Computed values

Compound, Symmetry, Theory, Gravimetric heat capacity at constant volume (298 K) [J g⁻¹ K⁻¹]
Sc2S3, #12, r2SCAN meta-GGA, 0.600
Y2Si4CN6, P21/c, r2SCAN meta-GGA, 0.515
Ag2MnSnS4, I-4, r2SCAN meta-GGA, 0.356
UMoO5, #54, r²SCAN+U, 0.330
Na3GaS3, #14, r2SCAN meta-GGA, 0.690
FeO, #15, r²SCAN+U, 0.583
ordered AgTe0.5SeS0.5, #9, r²SCAN+rVV10, 0.270
C4H12Cl2FeO4, #14, r²SCAN+rVV10, 0.979
Li7SbO6, #146, r2SCAN meta-GGA, 0.932
Ag2Ni3F8, #12, r²SCAN+U, 0.518
PbV2O6, #12, r²SCAN+rVV10, 0.412
BaYAgSe3, Cmcm, r²SCAN+rVV10, 0.254
Y3AgO6, #2, r2SCAN meta-GGA, 0.424
ordered Ba0.5Sr0.5Fe2O4, #162, r²SCAN+U, 0.479
monoclinic wolframite-type CuWO4, -, r2SCAN meta-GGA, 0.356
ordered Mg0.25Cd0.75O, #47, r2SCAN meta-GGA, 0.406
MgHg2Te3, Cc, r²SCAN+rVV10, 0.179
Bi2GeO5, #36, r2SCAN meta-GGA, 0.279
LiScSiO4, #62, r2SCAN meta-GGA, 0.834
PbSe2O5, #14, r2SCAN meta-GGA, 0.355
Tl2Te3O7, P-1, r2SCAN meta-GGA, 0.273
LiSb2F7, #62, r²SCAN+rVV10, 0.554
alpha-Cu3V2O8, -, r2SCAN meta-GGA, 0.573
La3ScS6, #58, r2SCAN meta-GGA, 0.354
KInBr4, #52, r²SCAN+rVV10, 0.307
NaSCN, #62, r2SCAN meta-GGA, 0.952
K2NaRuF6, P21/c, r2SCAN meta-GGA, 0.690
Hf3ZrO8, P-1, r2SCAN meta-GGA, 0.299
ordered Ba0.5Sr0.5F2, #123, r2SCAN meta-GGA, 0.457
Na2Se2O7, #2, r2SCAN meta-GGA, 0.653
Sr2YCu2AlO7, #46, r2SCAN meta-GGA, 0.490
MgAlO(PO4), #14, r2SCAN meta-GGA, 0.773